First-principles data

Ag2 Ge1 Mg1 Te4(001) surface (No. 121), top layer a half-occupied layer of Ag, then 2 Te, from the bulk band edges by HSE06 -> EA 4.28 eV
Sr2ZnBiN (strontium zinc bismuth nitride) (No. 11), (001) surface, top layer Sr, then Bi, from the bulk band edges by HSE06 -> EA 1.80 eV
Sr2BiV3O11 (strontium bismuth vanadium oxide) (No. 2), (001) surface, top layer O, then O and SrBiO, from the bulk band edges by HSE06 -> EA 2.97 eV
Al2 Cu2 Se3 Te1(20-1) surface (No. 5), top layer Cu, then Se, from the bulk band edges by HSE06 -> EA 3.62 eV
ScRhZn4 intermetallic (No. 216), (111) surface, top layer Sc, then Zn, from the bulk band edges by r2SCAN -> EA 2.89 eV
pyrite-type MgF2(100) surface, top layer F, then Mg, from the bulk band edges by HSE06 -> EA 1.57 eV
AgCuGa2Se4 (silver copper gallium selenide) (No. 82), (110) surface, top layer Se, then CuGa, from the bulk band edges by HSE06 -> EA 4.54 eV
α-LaB3O6(110) surface, top layer O, then O and B, from the bulk band edges by r2SCAN -> EA 2.23 eV
Ag1 Cu2 P1 S4(120) surface (No. 31), top layer CuS, then Ag, S and 2 S, from the bulk band edges by r2SCAN -> EA 3.64 eV
O2 Sb1(011) surface (No. 52), top layer 0.5 O (out of 2 O), then a half-occupied layer of Sb, 1.5 O (out of 2 O) and Sb, from the bulk band edges by r2SCAN -> EA 5.24 eV
cristobalite-like GeSe2(110) surface (No. 122), top layer a half-occupied layer of GeSe2, then GeSe2, from the bulk band edges by HSE06 -> EA 4.05 eV
CaTa2O6 (calcium tantalum oxide) (No. 12), (001) surface, top layer a half-occupied layer of Ca, then O, from the bulk band edges by HSE06 -> EA 0.32 eV